{"formula": "BaAu₅In₂", "sg": "Immm", "xc": "DFT-r2SCAN", "electronic density of states N(EF) with SO coupling [per eV per atom]": 0.36}
{"formula": "MnRh₄Ir", "sg": "Cmmm", "xc": "DFT-r2SCAN", "d ln μ/d ln V of the magnetic moment μ": 1.53, "bulk modulus (K) [GPa]": 250}
{"formula": "CsCe₂Cl₆", "sg": "P3̄1m", "xc": "r2SCAN+U", "pressure derivative of the band gap [meV/GPa]": 9.3, "theoretical band-gap deformation potential dE_g/d ln V [eV]": -0.08, "theoretical hydrostatic deformation potential of the lowest direct gap (dE/d ln V) [eV]": -0.30, "d ln μ/d ln V of the magnetic moment μ": 0.00, "bulk modulus (K) [GPa]": 8.2}
{"formula": "Mg₄NbPt₅", "sg": "P4/mmm", "xc": "DFT-r2SCAN", "cell volume per atom [Å³ per atom]": 15.6}
{"formula": "Zr₃C₂Sb", "sg": "P6₃/mmc", "xc": "DFT-r2SCAN", "cell volume per atom [Å³ per atom]": 16.3}
{"formula": "TiV₃O₉", "sg": "Cc", "xc": "r2SCAN+U", "m(Ti) [Bohr magnetons]": 0.04}
{"formula": "Sc2WRh5B2", "sg": "P4/mbm", "xc": "DFT-r2SCAN", "formation enthalpy [eV per atom]": -0.67}
{"formula": "LaAg4Al2", "sg": "I4/mmm", "xc": "DFT-r2SCAN", "avg. Bader vol. (La) [Å^3]": 21.2, "avg. Bader vol. (Ag) [Å^3]": 21.3, "avg. Bader vol. (Al) [Å^3]": 14.4}
{"formula": "Mg2Ag4Zn", "sg": "Cmmm", "xc": "DFT-r2SCAN", "Zn NQCC (absolute value) [MHz]": 1.80, "highest NQR transition frequency for Zn [MHz]": 0.520}
{"formula": "Ca4RhSn8", "sg": "Pmm2", "xc": "DFT-r2SCAN", "Rh–Sn nearest-neighbor distance [angstrom]": 2.55, "shortest Sn–Sn bond length [angstrom]": 2.92, "Ca–Sn nearest-neighbor distance [angstrom]": 3.21}
{"formula": "HfFe₆P₄", "sg": "P6̄m2", "xc": "DFT-r2SCAN", "avg. Bader vol. (Hf) [Å^3]": 12.4, "avg. Bader vol. (Fe) [Å^3]": 10.0, "avg. Bader vol. (P) [Å^3]": 14.3}
{"formula": "CaRuZn₃", "sg": "Cmcm", "xc": "DFT-r2SCAN", "cell volume per atom [Å³ per atom]": 17.7}
{"formula": "YSc₂Zr", "sg": "Amm2", "xc": "DFT-r2SCAN", "CIE L*": 82, "CIELAB a*": -1, "b* (CIELAB color)": 2, "CIELAB chroma": 2}
{"formula": "Pd6Au5Sn", "sg": "Immm", "xc": "DFT-r2SCAN", "electric field gradient Vzz at Sn [×10²¹ V/m²]": -7.15, "asymmetry parameter of the electric field gradient at Sn": 0.36}
{"formula": "InSb₃F₁₈", "sg": "P3̄c1", "xc": "r2SCAN+rVV10", "occupation n_5p per Sb atom": 0.8, "band center ε_5p − E_VBM of occupied Sb states [eV]": -3.49, "occupation n_2p per F atom": 5.5, "band center ε_2p − E_VBM of occupied F states [eV]": -1.61}
{"formula": "BaTe2O6", "sg": "Cmcm", "xc": "DFT-r2SCAN", "hole effective mass along the a axis [m0]": 1.0, "hole mass parallel to the c-axis [m0]": 4.8}
{"formula": "MnPtCuZn", "sg": "F4̄3m", "xc": "DFT-r2SCAN", "crystal density [g/cm³]": 11.4}
{"formula": "Mn3B", "sg": "Cmcm", "xc": "DFT-r2SCAN", "avg. Bader vol. (Mn) [Å^3]": 11.0, "avg. Bader vol. (B) [Å^3]": 10.0}
{"formula": "PbMgCr2O8", "sg": "P-3m1", "xc": "DFT-r2SCAN", "electron eff. mass (ab plane) [m0]": 1.4, "c-axis electron effective mass [m0]": 8.6}
{"formula": "Sr₂IrIn₃", "sg": "P6₃/mmc", "xc": "DFT-r2SCAN", "average partial charge on strontium by Bader partitioning [e]": 1.30, "average partial charge on iridium by Bader partitioning [e]": -1.55, "average partial charge on indium by Bader partitioning [e]": -0.35}
{"formula": "VPt₆Au", "sg": "P4/mmm", "xc": "DFT-r2SCAN", "shortest Pt–Pt bond length [angstrom]": 2.71, "V–Pt nearest-neighbor distance [angstrom]": 2.71, "Pt–Au nearest-neighbor distance [angstrom]": 2.77}
{"formula": "CuAgGa₄", "sg": "P4/mmm", "xc": "DFT-r2SCAN", "bulk elastic modulus [GPa]": 78}
{"formula": "Cs₂SrCu₂Cl₆", "sg": "C2/m", "xc": "DFT-HSE06", "theoretical lowest direct bandgap [eV]": 4.30, "theoretical fundamental gap including spin–orbit effects [eV]": 4.19}
{"formula": "KLi2NpI6", "sg": "R3", "xc": "r2SCAN+rVV10 shifted to the HSE06 gap", "absorption threshold for vertical transitions at α = 1 μm⁻¹ [eV]": 4.58, "theoretical offset of the absorption onset above the band gap [eV]": 1.00, "absorption threshold for vertical transitions at α = 10 μm⁻¹ [eV]": 4.71, "589 nm absorption coefficient due to k-conserving transitions [per μm]": 0.00, "ideal solar conversion efficiency of a 0.5 micron thick PV cell without phonon-assisted absorption [%]": 0.3}
{"formula": "CaZn₂TcN₄", "sg": "Pmn2₁", "xc": "r2SCAN shifted to the HSE06 gap", "RI at 589 nm (along a)": 1.84, "b-axis refractive index at 589 nm": 2.68, "refractive index at 589 nm for light polarized along c": 2.09}
{"formula": "RbLuBeF₆", "sg": "P2₁/m", "xc": "DFT-r2SCAN", "Be–F nearest-neighbor distance [angstrom]": 1.53, "Lu–F nearest-neighbor distance [angstrom]": 2.21, "Rb–F nearest-neighbor distance [angstrom]": 2.81}
{"formula": "YZrIn6", "sg": "P4/mmm", "xc": "DFT-r2SCAN", "interband part of Im ε(ω) at a photon energy of 0.5 eV": 100, "interband part of Im ε(ω) at a photon energy of 0.75 eV": 40, "interband part of Im ε(ω) at a photon energy of 1 eV": 22, "interband part of Im ε(ω) at a photon energy of 1.25 eV": 21, "interband part of Im ε(ω) at a photon energy of 1.5 eV": 28, "interband part of Im ε(ω) at a photon energy of 2 eV": 28}
{"formula": "Ni6AsTe2", "sg": "I4mm", "xc": "DFT-r2SCAN", "electronic density of states N(EF) with SO coupling [per eV per atom]": 0.61}
{"formula": "ordered Ba₀.₅Sr₀.₅WO₄", "sg": "I4̄m2", "xc": "r2SCAN with spin–orbit coupling", "bandgap (r2SCAN, SOC included) [eV]": 5.02}
{"formula": "C₃₄H₂₄F₆MnN₄O₈", "sg": "P1̄", "xc": "r2SCAN+rVV10", "occupation n_2p per C atom": 2.4, "band center ε_2p − E_VBM of occupied C states [eV]": -6.35, "occupation n_2p per O atom": 4.7, "band center ε_2p − E_VBM of occupied O states [eV]": -5.34, "occupation n_2p per F atom": 5.0, "band center ε_2p − E_VBM of occupied F states [eV]": -7.39}
{"formula": "NdPdAs", "sg": "P63/mmc", "xc": "DFT-r2SCAN", "average partial charge on neodymium by Bader partitioning [e]": 1.69, "average partial charge on palladium by Bader partitioning [e]": -0.71, "average partial charge on arsenic by Bader partitioning [e]": -0.98}
{"formula": "SnSi2Te6", "sg": "C2/c", "xc": "r2SCAN+rVV10", "ΔE_hull [meV/atom]": 102, "E_coh per atom [eV per atom]": 3.16, "crystal density [g/cm³]": 5.37, "formation enthalpy with spin-orbit coupling [eV per atom]": -0.026}